* LaScHfO5 in Fdd2: DFT (r2SCAN) net magnetic moment 0.00 μB per atom
* gallium bismuth phosphide Ga₅BiP₄ in P2₁: r2SCAN+rVV10 formation energy -0.36 eV per atom